First-principles data

crystal & case & functional & remark & ΔE$_{f}$ w.r.t. 0.75 SrTiO$_{3}$ + 0.25 BaTiO$_{3}$ (both perovskite) [meV per formula unit] \\
\hline
a (111) superlattice of perovskite SrTiO3 and BaTiO3 & 3 and 1 cation planes in turn, stress-free & DFT-LDA & not checked against measurements & 26.3 \\
SrTiO$_{3}$ (perovskite, 8 f.u. cell, 2 Ba in place of Sr) & a single unstressed quasi-random cell & r2SCAN+rVV10 & not checked against measurements & 12.9 \\